DFT results

DFT (r2SCAN) gives Ru$_6$Sn$_5$P (Immm) a volume of 15.9 Å³ per atom.
MACE-MPA-0 (machine-learned potential) gives ScCdGa (P$\bar{6}$m2) an elastic constant C44 of 45.78 GPa, a Poisson's ratio (Hill average) of 0.226, a longitudinal speed of sound in a polycrystal of 4.631 km/s, a transverse speed of sound in a polycrystal of 2.756 km/s and an elastic Debye temperature of 334.7 K.
DFT (PBEsol) predicts that YCrFeCoC (Pmmm) (-1.5% biaxial strain in the (001) plane) has a volume of 11.7 Å³ per atom.
HISS gives Hf$_5$C$_4$O (R$\bar{3}$m) a volume of 12.3 Å³ per atom.